DFT results

compound  functional  remark  ΔE of reaction with adsorbates at infinite separation [eV]
CH3NH(ads) → CH3(ads) + NH(ads) on Mo(111)  rev-vdW-DF2  not checked against measurements  -0.58
bond scission of adsorbed CH3C(CH)CH3 that gives CH3C(C)CH3* and H* on ruthenium (10-11)  optB88-vdW//rev-vdW-DF2  not checked against measurements  -0.54